Calculated properties

Within DFT (r2SCAN), Mg5ZrAu6 (Immm) is found to have a volume of 18.1 Å3/atom. RbNp2F7 (Cmmm, #65) was studied in DFT (r2SCAN), where its volume equals 20.1 Å3/atom. Within r2SCAN+rVV10, C12H14CuN4O4 (Fdd2, #43) is found to have a volume of 9.4 Å3/atom. La2SiTe (P63/mmc) was studied in r2SCAN+rVV10, where its volume equals 32.9 Å3/atom. Mg4Ir2GeSi (P-6m2, #187) was studied in DFT (r2SCAN), where its volume equals 16.9 Å3/atom. Within DFT (r2SCAN), Ba8Au3Si43 (R32, #155) is found to have a volume of 20.9 Å3/atom. Within r2SCAN+U, BaMnO2 (Pnma, #62) is found to have a volume of 17.2 Å3/atom. Within DFT (r2SCAN), ScTaRh2Bi2 (Pmn21, #31) is found to have a volume of 21.2 Å3/atom. Within DFT (r2SCAN), La2C2F (C2/c, #15) is found to have a volume of 19.2 Å3/atom. ScZn3P3 (P63/mmc) was studied in DFT (r2SCAN), where its volume equals 18.3 Å3/atom. Within DFT (r2SCAN), VMn2Rh (P4/mmm, #123) is found to have a volume of 13.7 Å3/atom. Within DFT (r2SCAN), Zr8Co2IrCu (C222, #21) is found to have a volume of 19.1 Å3/atom. Within DFT (r2SCAN), La2Pt9Ga16 (Immm, #71) is found to have a volume of 17.3 Å3/atom. RbNa2GaO3 (Cmcm, #63) was studied in DFT (r2SCAN), where its volume equals 14.9 Å3/atom. Within DFT (r2SCAN), PaSc3Tc3 (R3m, #160) is found to have a volume of 19.2 Å3/atom. Within DFT (r2SCAN), CrCoNi6 (Amm2) is found to have a volume of 10.8 Å3/atom. Within DFT (r2SCAN), TlPO4·H2O (P-1) is found to have a volume of 10.8 Å3/atom. Mg5NiPd4 (P4/mmm, #123) was studied in DFT (r2SCAN), where its volume equals 15.3 Å3/atom. CaYZnIn (F-43m, #216) was studied in DFT (r2SCAN), where its volume equals 25.4 Å3/atom. Within DFT (r2SCAN), Li2PuAsN (I4/mcm, #140) is found to have a volume of 15.6 Å3/atom. C13H11BrO2S (P-1) was studied in r2SCAN+rVV10, where its volume equals 10.4 Å3/atom. Within DFT (r2SCAN), Cr6AlP (Pm-3) is found to have a volume of 11.8 Å3/atom. La4W3N10 (I4/mmm, #139) was studied in DFT (r2SCAN), where its volume equals 13.4 Å3/atom. Within DFT (r2SCAN), Y2PdPt3Al2 (P3m1) is found to have a volume of 18.7 Å3/atom.